DFT results

Calculations on Hf3Ir (I-42m) with r2SCAN yield a density of 15.03 g/cm³, a formation energy ΔEcp relative to the most competing phases of 28 meV atom⁻¹, an E_coh per atom of 7.13 eV/atom and a DOS at the Fermi level of 0.95 per eV per atom.

When SnCsSe3 (P-1) is measured, the density is 4.762 g/cm³ (triclinic, single crystal, X-ray density). With r²SCAN+rVV10, we obtain for SnCsSe3 (P-1, #2) a density of 4.78 g/cm³, a formation energy ΔEcp relative to the most competing phases of -15 meV atom⁻¹ and an E_coh per atom of 3.27 eV/atom.

With r2SCAN, we obtain for spinel MgY2Se4 a density of 4.37 g/cm³, a formation energy ΔEcp relative to the most competing phases of 2 meV atom⁻¹ and an E_coh per atom of 4.85 eV/atom.

In experiments on ZnCu2GeS4 (Pmn21), the density is 4.346 g/cm³ (wurtz-stannite, 300 K, X-ray). Calculations on wurtzite-stannite ZnCu2GeS4 with r²SCAN+rVV10 yield a density of 4.46 g/cm³, a formation energy ΔEcp relative to the most competing phases of 6 meV atom⁻¹ and an E_coh per atom of 3.84 eV/atom.

With r²SCAN+rVV10, we obtain for Bi2SnHg (I-42d, #122) a density of 8.08 g/cm³, a formation energy ΔEcp relative to the most competing phases of 144 meV atom⁻¹, an E_coh per atom of 2.15 eV/atom and a DOS at the Fermi level of 0.15 per eV per atom.

Calculations on Ca3PdGe3 (C2/m) with r²SCAN+rVV10 yield a density of 4.73 g/cm³, a formation energy ΔEcp relative to the most competing phases of -8 meV atom⁻¹, an E_coh per atom of 4.13 eV/atom and a DOS at the Fermi level of 0.29 per eV per atom.

Calculations on IrNiMg2O6 (R3, #146) with r²SCAN+U yield a density of 6.41 g/cm³ and a formation energy ΔEcp relative to the most competing phases of 33 meV atom⁻¹.

Calculations on TlY3 (Pm-3m, #221) with r2SCAN yield a density of 6.76 g/cm³, a formation energy ΔEcp relative to the most competing phases of 65 meV atom⁻¹, an E_coh per atom of 3.86 eV/atom and a DOS at the Fermi level of 0.68 per eV per atom.